Relaxed structures from a DFT study of the reaction Al-O + HF → Al-F + H-O of one molecule with one Al-O bond in amorphous MgAl2O4

They can include metastable forms, forms that only their symmetry keeps from distorting, and reference structures, such as a clean host or a free molecule. Many lattices were held, and may come from another functional. Learned potentials proposed many of the starting structures, and made any amorphous part.

A cell of the film after the gas was taken out (30 Al, 15 Mg and 60 O atoms), relaxed in r2SCAN+rVV10:
105
Lattice="10.5598 -0.0863 -0.0807 -0.0863 10.4013 -0.0627 -0.0807 -0.0627 10.5396" pbc="T T T"
Al 0.287 9.346 -0.03
O 6.04 5.883 0.108
O 3.408 4.747 0.172
O 10.468 3.299 0.367
O 1.883 8.834 0.539
Mg 2.808 0.152 0.797
O 7.512 3.186 0.868
Al 8.982 4.165 0.874
O 0.728 6.29 1.047
O 2.667 2.176 1.205
O 5.816 8.775 1.35
Al 9.431 0.727 1.544
O 10.034 9.52 1.456
Al 1.936 7.459 1.555
Al 1.052 2.895 1.657
Mg 5.457 6.899 1.685
Al 3.294 4.978 1.931
O 3.473 6.717 1.939
O 5.434 1.449 2.191
Al 6.941 2.33 2.291
Al 5.294 10.094 2.363
O 0.174 1.673 2.503
O 1.696 4.318 2.523
O 9.379 4.744 2.471
O 3.496 10.055 2.495
O 8.02 0.912 2.599
Al 0.356 5.66 2.692
O 4.529 4.093 2.824
Mg 3.8 2.212 2.957
O 1.08 7.43 3.183
O 6.135 6.388 3.407
Mg 10.307 8.938 3.374
O 7.058 3.434 3.675
O 8.4 8.503 3.829
Al 5.84 4.702 3.872
O 6.079 9.73 3.856
Al 7.809 10.25 4.018
Al 2.981 9.544 4.112
Mg 8.87 4.242 4.319
Mg 0.541 1.347 4.444
Al 7.199 7.381 4.436
O 2.479 2.375 4.512
O 0.477 5.452 4.514
O 1.3 9.886 4.463
Al 1.93 6.733 4.673
O 3.277 7.952 4.748
O 9.484 0.258 4.824
O 3.013 5.314 4.835
Al 1.603 4.028 4.991
O 10.491 3.015 5.143
O 4.102 0.199 5.16
O 8.174 6.034 5.158
Mg 4.6 6.782 5.606
O 5.729 5.013 5.655
Al 5.611 9.798 5.697
O 7.212 0.471 5.793
O 6.123 8.034 5.75
Al 3.272 1.564 5.949
Mg 9.755 6.819 6.065
O 1.149 7.18 6.215
O 8.091 3.655 6.291
Mg 1.101 9.296 6.434
Mg 6.611 2.319 6.465
Mg 4.02 4.378 6.516
Al 8.905 -0.052 6.552
O 4.616 2.459 6.655
Al 9.638 2.902 6.696
O 2.113 3.851 6.706
Al 7.337 5.285 6.69
O 9.699 8.747 6.654
O 2.013 0.8 6.956
O 9.607 1.322 7.437
O 3.787 6.181 7.446
O 4.983 10.128 7.438
Al 2.18 6.907 7.623
O 8.479 6.482 7.659
O 2.332 8.637 7.894
O 7.974 9.78 7.999
O 10.238 3.691 8.121
Al 1.357 4.129 8.219
O 6.466 5.016 8.281
Al 8.71 8.198 8.252
O 6.849 1.94 8.409
Al 3.854 9.195 8.439
Al 2.022 0.965 8.669
O 1.413 5.801 8.73
Al 5.206 1.118 8.786
O 2.009 2.711 9.125
Al 7.691 0.605 9.212
Mg 10.178 2.027 9.345
O 10.095 8.044 9.345
O 3.521 0.33 9.414
Mg 4.449 6.002 9.389
Al 7.312 6.101 9.477
O 4.594 8.02 9.458
O 7.412 7.857 9.555
O 4.772 2.592 9.677
Mg 6.435 3.567 9.716
Mg 10.396 6.128 9.75
O 0.845 0.432 9.834
O 6.172 0.047 9.938
O 8.683 5.291 10.184
Al 6.039 8.72 10.183
Al 3.272 3.014 10.339
O 8.89 0.941 10.404

A cell of the film after the reaction (30 Al, 1 F, 1 H, 15 Mg and 60 O atoms), relaxed in r2SCAN+rVV10:
107
Lattice="10.2582 -0.2571 -0.1185 -0.2601 10.8753 0.1505 -0.1192 0.1544 10.2753" pbc="T T T"
O 8.135 1.355 0.196
O 5.307 2.864 0.171
O 7.631 4.267 0.245
Al 7.176 -0.067 0.441
Al 5.844 4.524 0.378
O 0.935 1.259 0.631
F 0.203 5.344 0.582
O 2.801 6.859 0.641
Mg 0.778 3.353 1.123
O 5.534 8.219 1.094
Mg 9.684 9.977 1.132
Al 3.785 10.534 1.146
Al 7.96 2.757 1.204
O 5.66 0.265 1.31
O 3.281 1.233 1.266
O 2.578 4.339 1.282
Al 5.133 1.984 1.66
Mg 1.21 6.719 1.698
O 0.195 8.49 1.723
O 7.798 9.795 1.728
O 5.45 5.311 1.85
O 3.032 9.172 1.836
O 9.413 3.132 2.089
Mg 3.962 7.381 2.162
Al 1.757 1.084 2.384
O 6.693 2.561 2.38
Al 6.665 8.675 2.386
O 10.034 5.945 2.731
O 7.621 7.208 2.696
O 0.297 0.114 2.835
Al 9.355 7.529 2.789
Al 3.053 3.778 2.877
O 1.612 2.74 3.046
O 4.253 2.503 3.124
Al 6.582 5.745 3.083
Al 9.455 4.431 3.246
Mg 1.63 9.156 3.315
O 2.409 7.189 3.56
O 2.686 0.14 3.697
O 7.754 4.574 3.667
O 5.398 6.612 4.042
O 6.128 9.149 4.021
Al 9.54 0.264 4.066
O 7.948 1.117 4.096
Al 7.2 2.81 4.149
Al 3.909 1.201 4.307
O -0.114 8.284 4.395
O 3.163 4.586 4.49
O 0.217 4.712 4.773
Mg 0.872 6.624 4.799
O 5.421 0.624 4.91
Mg 1.368 3.145 5.043
Mg 3.632 6.518 4.992
O 8.437 9.822 5.011
Al 6.761 10.585 4.967
O 5.83 3.381 5.063
Al 6.173 7.756 5.168
O 0.275 1.44 5.334
O 3.137 2.163 5.632
Al 4.226 3.636 5.597
O 8.258 3.048 5.745
Al 9.342 8.501 5.827
O 7.669 7.223 5.884
Mg 9.292 4.695 6.228
O 4.833 7.67 6.276
Mg 1.907 0.404 6.381
Al 9.449 1.935 6.393
O 2.402 7.313 6.561
O 0.514 9.687 6.588
Al 5.251 0.447 6.728
O -0.222 6.781 6.735
O 3.484 10.341 6.847
O 6.442 10.266 6.762
Mg 6.668 3.464 6.888
O 0.449 3.433 6.954
O 4.591 4.548 7.042
Al 3.569 8.613 7.093
O 8.677 0.95 7.565
O 5.469 1.958 7.56
O 8.664 8.736 7.573
Al 8.032 6.945 7.699
O 8.009 4.945 7.786
Al 1.158 7.03 7.802
Mg 4.915 6.313 7.876
Al 7.709 10.207 8.095
O 1.174 0.648 8.3
Al 0.085 9.842 8.339
Al 1.173 3.812 8.462
Mg 4.389 3.198 8.633
O 6.515 7.209 8.639
O 1.745 5.504 8.685
O 4.066 8.194 8.761
O 1.05 8.415 8.893
O 2.507 2.858 9.065
O 9.073 6.607 9.193
Mg 9.627 1.271 9.285
O 9.973 3.342 9.363
O 6.434 10.017 9.401
Al 8.881 4.843 9.45
O 4.504 5.285 9.518
O 9.138 10.141 9.501
Al 5.653 8.411 9.583
Al 2.206 1.181 9.695
H 9.537 7.272 9.72
O 3.054 10.649 9.785
Mg 2.57 8.741 10.045
Al 2.882 5.494 10.152

A cell of the film after the gas was taken out (30 Al, 15 Mg and 60 O atoms), relaxed in r2SCAN+rVV10:
105
Lattice="10.2582 -0.2571 -0.1185 -0.2601 10.8753 0.1505 -0.1192 0.1544 10.2753" pbc="T T T"
O 8.129 1.372 0.166
O 5.252 2.865 0.168
O 7.598 4.26 0.177
Al 7.189 -0.062 0.432
Al 5.822 4.512 0.385
O 0.947 1.236 0.605
O 2.884 6.895 0.722
O 5.575 8.247 1.114
Mg 9.722 9.963 1.112
Al 7.969 2.778 1.163
Mg 0.8 3.232 1.151
Al 3.801 10.547 1.168
O 5.68 0.288 1.308
O 3.284 1.224 1.328
O 2.468 4.406 1.304
Al 5.133 1.994 1.665
O 7.832 9.811 1.711
O 0.318 8.56 1.809
O 5.438 5.285 1.87
Mg 1.41 6.854 1.904
O 3.078 9.198 1.914
O 9.417 3.12 2.063
O 9.957 5.824 2.121
O 6.698 2.621 2.342
Mg 4.058 7.451 2.252
Al 1.773 1.068 2.42
Al 6.717 8.694 2.4
Al 9.381 7.414 2.637
O 7.628 7.196 2.658
O 0.292 0.141 2.84
Al 3.041 3.793 2.869
O 1.611 2.739 3.043
O 4.254 2.528 3.127
Al 9.48 4.51 3.114
Al 6.572 5.771 3.087
Mg 1.608 9.203 3.366
O 7.794 4.63 3.656
O 2.39 7.24 3.661
O 2.649 0.16 3.781
O 7.906 1.118 4.048
O 5.362 6.65 4.024
O 6.112 9.153 4.018
Al 9.518 0.298 4.058
Al 7.217 2.837 4.107
O 10.013 7.827 4.219
Al 3.904 1.228 4.317
O 3.146 4.586 4.486
O 0.217 4.898 4.659
O 5.384 0.596 4.927
Mg 1.338 3.244 5.029
O 5.827 3.385 5.027
O 8.426 9.834 4.975
Al 6.745 10.595 4.958
Mg 3.612 6.478 5.052
Mg 0.958 6.762 5.122
Al 6.088 7.791 5.207
O 0.251 1.512 5.314
O 3.115 2.187 5.626
Al 4.222 3.633 5.587
O 8.262 3.047 5.67
Al 9.273 8.464 5.767
O 7.582 7.26 5.918
Mg 9.131 4.793 6.045
Mg 1.9 0.386 6.281
O 4.727 7.64 6.302
Al 9.454 1.994 6.396
O 0.472 9.687 6.472
O 9.899 6.589 6.585
Al 5.201 0.364 6.742
O 2.245 7.194 6.676
Mg 6.638 3.373 6.848
O 6.449 10.256 6.755
O 3.437 10.256 6.871
O 0.398 3.551 6.968
O 4.575 4.535 7.036
Al 3.397 8.512 7.182
O 5.411 1.906 7.543
O 8.653 1.017 7.564
O 8.685 8.757 7.566
O 7.837 4.852 7.654
Al 8.142 6.96 7.721
Mg 5.003 6.296 7.887
Al 0.811 6.96 8.09
Al 7.722 10.229 8.091
O 1.177 0.66 8.222
Al 0.097 9.856 8.271
Al 1.154 3.869 8.497
Mg 4.357 3.188 8.615
O 6.628 7.179 8.716
O 1.726 5.517 8.826
O 4.112 8.159 8.801
O 1.16 8.53 8.828
O 9.443 6.344 8.988
O 2.467 2.854 9.062
Al 8.709 4.778 9.22
Mg 9.622 1.278 9.281
O 6.448 10.021 9.394
O 9.981 3.469 9.479
O 4.506 5.294 9.526
O 9.156 10.177 9.467
Al 2.188 1.158 9.636
Al 5.702 8.397 9.602
O 3.057 10.658 9.812
Mg 2.607 8.745 10.068
Al 2.906 5.544 10.194

A cell of the film after the reaction (30 Al, 1 F, 1 H, 15 Mg and 60 O atoms), relaxed in r2SCAN+rVV10:
107
Lattice="10.5598 -0.0863 -0.0807 -0.0863 10.4013 -0.0627 -0.0807 -0.0627 10.5396" pbc="T T T"
O 8.995 1.08 -0.067
Al 0.255 9.264 0.014
O 5.813 5.796 0.087
O 10.419 3.33 0.44
O 1.877 8.717 0.552
Mg 2.725 0.144 0.668
Al 8.931 4.188 0.919
O 7.47 3.22 0.979
O 0.536 6.173 0.953
O 2.642 2.297 1.128
O 5.658 8.722 1.346
Al 1.838 7.249 1.402
O 10.046 9.548 1.486
Al 9.507 0.776 1.582
O 3.41 6.381 1.604
Al 1.059 2.95 1.676
Mg 5.476 6.827 1.73
O 5.542 1.488 2.181
Al 5.327 10.148 2.322
Al 7.024 2.338 2.405
O 3.507 10.331 2.404
O 0.243 1.71 2.56
O 1.623 4.351 2.607
O 9.298 4.749 2.553
O 8.141 0.959 2.698
Al 0.265 5.648 2.708
Mg 3.822 2.123 2.837
Al 3.241 5.056 2.797
O 4.615 4.028 2.944
O 1.002 7.351 3.031
Mg 10.332 8.92 3.31
O 6.13 6.377 3.502
O 7.134 3.407 3.824
O 8.445 8.521 3.782
O 6.125 9.827 3.83
Al 5.918 4.645 3.999
Al 3.006 9.653 3.962
O 3.351 7.963 4.129
Al 7.885 10.263 4.074
O 1.321 9.897 4.318
Mg 8.938 4.237 4.437
Mg 0.591 1.391 4.5
O 2.546 2.487 4.542
O 3.021 5.495 4.513
Al 1.905 6.914 4.521
Al 7.344 7.37 4.482
O 0.498 5.523 4.625
O 9.578 0.219 4.958
O 4.109 0.208 5.136
Al 1.631 4.083 5.142
O 8.259 6.033 5.249
Mg 4.692 6.943 5.178
O 0.009 3.147 5.362
O 5.682 5.095 5.724
O 6.233 8.091 5.687
Al 5.647 9.842 5.686
O 7.276 0.479 5.829
Al 3.338 1.616 5.946
O 1.308 7.519 6.026
Mg 9.95 6.707 6.336
Mg 0.937 9.471 6.277
O 8.137 3.667 6.391
Mg 6.703 2.272 6.588
Al 8.904 -0.037 6.671
Al 7.347 5.291 6.737
F 3.846 8.178 6.657
O 1.978 0.829 6.797
O 4.691 2.42 6.766
Al 9.711 2.961 6.844
O 2.329 4.124 6.778
O 9.623 8.699 6.76
Mg 4.379 4.355 7.129
O 5.078 10.243 7.429
O 9.663 1.35 7.513
Al 2.101 7.239 7.58
O 3.655 6.171 7.845
O 8.384 6.456 7.772
H 4.416 6.779 7.836
O 2.036 8.973 8.065
O 7.964 9.853 8.126
O 10.324 3.805 8.225
O 6.326 4.951 8.223
O 0.956 6.12 8.24
Al 3.819 9.255 8.202
Al 1.49 4.327 8.342
Al 8.576 8.21 8.327
O 6.839 2.009 8.545
Al 1.916 0.687 8.556
Al 5.155 1.2 8.803
O 1.807 2.451 8.949
O 3.524 0.363 9.321
Al 7.657 0.667 9.356
Mg 10.318 2.047 9.396
Al 7.091 6.081 9.443
O 4.404 8.096 9.397
O 7.166 7.836 9.517
O 9.883 8.014 9.485
Mg 10.15 6.045 9.603
O 4.654 2.709 9.665
O 2.625 4.651 9.775
O 0.862 0.333 9.943
Mg 6.346 3.617 9.867
Mg 3.923 6.108 9.946
O 6.106 0.102 10.025
Al 3.027 2.989 10.107
O 8.439 5.255 10.213
Al 5.845 8.77 10.159

A cell of the film with the gas or its products, at a minimum along the reaction's path (30 Al, 1 F, 1 H, 15 Mg and 60 O atoms), relaxed in r2SCAN+rVV10:
107
Lattice="10.2582 -0.2571 -0.1185 -0.2601 10.8753 0.1505 -0.1192 0.1544 10.2753" pbc="T T T"
O 5.343 2.853 0.147
O 8.185 1.344 0.185
O 7.654 4.203 0.165
Al 5.877 4.509 0.361
Al 7.192 -0.058 0.454
Mg 0.527 7.092 0.529
O 0.928 1.205 0.635
O 2.579 6.906 0.708
Mg 0.911 3.233 1.099
Al 3.804 10.59 1.121
O 3.26 1.252 1.222
Al 8.062 2.759 1.178
O 2.641 4.281 1.247
O 5.518 8.171 1.185
Mg 9.652 10.083 1.177
O 5.679 0.29 1.314
Al 5.234 2.003 1.649
O 0.168 8.62 1.737
O 3.015 9.237 1.779
O 7.774 9.826 1.768
O 5.523 5.178 1.895
O 9.521 3.123 2.045
O 10.081 5.824 2.092
Mg 3.736 7.464 2.219
Al 1.808 1.054 2.408
O 6.812 2.557 2.379
Al 6.719 8.627 2.423
O 7.712 7.171 2.648
Al 9.485 7.369 2.697
Al 3.162 3.754 2.832
O 0.323 0.155 2.9
O 1.691 2.732 3.042
O 4.321 2.437 3.078
Al 9.622 4.499 3.101
Al 6.665 5.735 3.051
Mg 1.671 9.108 3.285
O 2.744 0.108 3.675
O 7.917 4.653 3.692
O 2.614 7.402 3.879
Al 7.213 2.818 4.149
O 6.222 9.066 4.085
Al 9.611 0.265 4.155
O 8.009 1.113 4.238
O 5.57 6.494 4.153
Al 3.992 1.154 4.281
O 3.262 4.561 4.429
O -0.147 8.019 4.397
O 0.23 4.848 4.776
O 5.473 0.528 4.914
Mg 1.52 3.187 4.992
O 5.785 3.328 5.011
Mg 3.815 6.429 5.035
Al 6.824 10.521 5.01
Mg 1.139 6.722 5.096
O 8.529 9.779 5.055
Al 6.25 7.693 5.243
O 0.293 1.554 5.403
O 3.201 2.072 5.597
O 8.178 3.166 5.69
Al 4.2 3.61 5.675
Mg 8.66 5.193 5.77
O 7.745 7.105 5.943
Al 9.392 8.401 5.851
Al 9.265 1.968 6.317
H 0.15 4.172 6.312
Mg 1.968 0.366 6.4
O 4.905 7.575 6.36
O 0.552 9.633 6.604
Al 5.266 0.356 6.73
F 2.266 4.167 6.739
O 2.39 7.264 6.74
O -0.237 6.826 6.8
O 6.479 10.184 6.791
Mg 6.589 3.426 6.873
O 3.515 10.242 6.865
O 0.041 3.576 7.108
O 4.82 4.484 7.098
Al 3.617 8.518 7.151
O 8.63 0.975 7.559
O 5.463 1.871 7.556
O 8.704 8.706 7.623
O 7.865 4.964 7.691
Mg 5.112 6.252 7.94
Al 8.21 6.93 7.907
Al 1.085 7.013 7.958
Al 7.726 10.191 8.143
O 1.18 0.629 8.297
Al 1.316 3.909 8.336
Al 0.091 9.839 8.366
Mg 4.394 3.118 8.641
O 6.662 7.192 8.808
O 4.149 8.163 8.829
O 1.713 5.572 8.878
O 2.498 2.822 9.046
O 1.037 8.436 9.044
Mg 9.674 1.292 9.246
Al 8.784 4.691 9.21
O 9.385 6.34 9.266
O 6.442 9.999 9.444
O 9.127 10.176 9.501
O -0.158 3.71 9.572
O 4.518 5.357 9.586
Al 2.218 1.169 9.695
Al 5.71 8.378 9.685
O 3.123 10.682 9.741
Mg 2.676 8.779 10.052
Al 2.903 5.574 10.249

A cell of the film after the reaction (30 Al, 1 F, 1 H, 15 Mg and 60 O atoms), relaxed in r2SCAN+rVV10:
107
Lattice="10.2582 -0.2571 -0.1185 -0.2601 10.8753 0.1505 -0.1192 0.1544 10.2753" pbc="T T T"
O 8.179 1.37 0.125
O 5.34 2.86 0.17
O 7.623 4.246 0.273
Al 7.203 -0.049 0.416
Al 5.839 4.52 0.401
Mg 0.55 7.145 0.505
O 0.92 1.233 0.615
O 2.587 6.929 0.695
Mg 0.919 3.249 1.139
Al 3.808 10.613 1.1
O 3.261 1.264 1.238
Al 8.062 2.74 1.189
O 5.554 8.142 1.171
Mg 9.67 10.111 1.15
O 5.688 0.295 1.277
O 2.648 4.303 1.276
Al 5.24 1.997 1.671
O 0.196 8.65 1.741
O 3.061 9.242 1.76
O 7.783 9.857 1.756
O 5.476 5.169 1.942
O 10.054 5.836 2.006
O 9.515 3.093 2.067
Mg 3.772 7.458 2.191
Al 1.824 1.077 2.425
O 6.837 2.477 2.413
Al 6.74 8.639 2.411
O 7.727 7.179 2.64
Al 9.502 7.376 2.673
O 0.342 0.164 2.88
Al 3.166 3.776 2.864
Al 9.613 4.524 3.043
Al 6.67 5.746 3.045
O 4.331 2.455 3.099
O 1.7 2.748 3.072
Mg 1.714 9.11 3.255
O 7.911 4.637 3.643
O 2.76 0.115 3.684
O 2.644 7.406 3.843
O 6.244 9.066 4.078
Al 9.668 0.227 4.161
Al 7.247 2.859 4.16
O 5.599 6.505 4.16
Al 3.999 1.167 4.301
O 8.088 1.141 4.393
O -0.129 7.991 4.384
O 3.268 4.589 4.465
O 0.229 4.911 4.681
O 5.504 0.549 4.907
Mg 1.43 3.278 5.036
O 5.818 3.348 5.031
Mg 3.843 6.462 5.021
Mg 1.177 6.689 5.041
O 8.546 9.748 5.027
Al 6.84 10.507 5.02
Al 6.295 7.69 5.252
O 0.342 1.536 5.399
O 3.219 2.098 5.618
O 8.214 3.219 5.704
Al 4.227 3.613 5.659
Mg 8.828 5.165 5.75
Al 9.428 8.381 5.837
O 7.777 7.05 5.953
Al 9.187 1.854 6.197
Mg 1.972 0.397 6.392
O 4.935 7.578 6.354
O 0.568 9.641 6.58
Al 5.288 0.358 6.725
F 2.045 4.169 6.746
O 2.442 7.277 6.694
O -0.198 6.83 6.825
O 6.451 10.109 6.772
Mg 6.614 3.44 6.893
O 3.526 10.264 6.85
O 4.782 4.465 7.12
Al 3.656 8.544 7.125
O -0.113 3.289 7.369
O 8.575 0.881 7.479
H 9.386 3.62 7.481
O 5.505 1.861 7.568
O 8.721 8.697 7.595
O 8.028 4.871 7.761
Mg 5.06 6.256 7.939
Al 8.247 6.926 7.891
Al 1.165 7.039 7.918
Al 7.715 10.138 8.12
O 1.178 0.628 8.286
Al 0.099 9.844 8.345
Al 1.27 3.927 8.374
Mg 4.393 3.083 8.648
O 6.662 7.153 8.757
O 4.165 8.171 8.81
O 1.73 5.604 8.864
O 1.072 8.452 9.012
Mg 9.665 1.302 9.139
O 2.483 2.844 9.05
O 9.324 6.464 9.337
Al 8.784 4.816 9.401
O 6.45 9.967 9.431
O 9.129 10.174 9.48
O 4.513 5.385 9.611
Al 2.197 1.185 9.687
O -0.136 3.892 9.713
Al 5.733 8.343 9.669
O 3.119 10.714 9.727
Mg 2.703 8.798 10.033
Al 2.89 5.581 10.26
